DFT results

rev-vdW-DF2 run on elementary step CH3C(C)C(CH3)O* + * → CH3C(C)C(CH2)O* + H* on Ru(0001) (remark: this method missed its lab check) finished: transition-state energy relative to the adsorbed reactant = 0.55 eV
optB88-vdW//rev-vdW-DF2 run on the reaction Mo(PhEt)2* → Mo(PhEt)* + PhEt* on Mo(110) precovered with 4.6 H per nm², 1.75 nm² cell, PhEt: ethylbenzene (remark: the same calculation in rev-vdW-DF2 missed its lab check on clean surfaces' barriers; the path may rise further; only an estimate, as no saddle converged) finished: transition-state energy relative to the adsorbed reactant = 1.13 eV